solid Fe(C13H15N2)2 (C13H15N2 has SMILES CC(C)(C)[N-]c1cccc2cccnc12), molecular crystal, space group C2/c, 4 formula units per primitive cell; rev-vdW-DF2; average Fe–N bond length 1.991 Å; closest approach of carbon and hydrogen atoms in different molecules 2.65 Å; shortest nonbonded H...H distance between molecules 2.17 Å; shortest nonbonded C...C distance between molecules 3.34 Å; closest approach of iron and carbon atoms in different molecules 4.33 Å